crystal; case; theory; remark; result
GaN(0001) (0.75 ML OH and 0.25 ML H₂O filling the Ga top sites) + 5.7 HCl adsorbed per nm²; surface area of 1.05 nm² per cell; r2SCAN+rVV10; "a rebuilt layer, which a real surface needn't reach; from a provisional projection; the polar slab has an unscreened field; the starting surface has a lower form"; "initial-state average ICOHP of the back bonds to N left unbroken, for surface Ga that gains 1 added Cl neighbours -5.61 eV; final-state average ICOHP of the unbroken back bonds to N of surface Ga atoms having 1 added Cl neighbours -5.59 eV"
initially bare TiN(100) after replacing 1.4 N per nm² with O; surface area of 0.71 nm² per cell; r2SCAN+rVV10; from a provisional projection; "initial-state average ICOHP of the back bonds to N left unbroken, for surface Ti that gains 1 added O neighbours -3.45 eV; final-state average ICOHP of the unbroken back bonds to N of surface Ti atoms having 1 added O neighbours -3.67 eV"
F/NH-terminated β-Si₃N₄(0001) (6.0 F/nm², 6.0 NH/nm²) after adsorption of 4.0 HF/nm²; surface area of 1.50 nm² per cell; r2SCAN+rVV10; "a rebuilt layer, which a real surface needn't reach; from a provisional projection"; "initial-state average ICOHP of the back bonds to N left unbroken, for surface Si that gains 1 added F neighbours -8.06 eV; final-state average ICOHP of the unbroken back bonds to N of surface Si atoms having 1 added F neighbours -8.37 eV"
AlN(10-10), with one F on each top Al and one H on each top N, after adsorbing 6.5 HF per nm²; surface area of 0.93 nm² per cell; r2SCAN+rVV10; "a rebuilt layer, which a real surface needn't reach; from a provisional projection"; "bond-averaged ICOHP before surface treatment for the retained back bonds to nitrogen of a raised surface aluminum atom binding 1 added F -5.49 eV; ICOHP_avg of retained Al–N back bonds following the modification step (lifted surface Al coordinated by 1 introduced F) -4.03 eV"
clean (100) surface of cubic TaN after uptake of 20.8 Cl atoms/nm²; surface area of 0.77 nm² per cell; r2SCAN+rVV10; "a rebuilt layer, which a real surface needn't reach; from a provisional projection; r2SCAN+rVV10's magnetism here may be an artefact; the slab may be too thin; the starting surface has a lower form"; "bond-averaged ICOHP before surface treatment for the retained back bonds to nitrogen of a raised surface tantalum atom binding 1 added Cl -3.29 eV; ICOHP_avg of retained Ta–N back bonds following the modification step (lifted surface Ta coordinated by 1 introduced Cl) -3.77 eV"